Calculations on a Se atom occupying a Te lattice site (site 4 of 5) in Zn3Cd2Te5 (R3m) (substituted fraction x = 1/20) with r2SCAN meta-GGA yield a substitution energy E_sub of -0.3 eV.